Formula  Symmetry  Theory  K0 [GPa]
YRh3P  No. 107  PET-OMAD-S (machine-learned potential)  175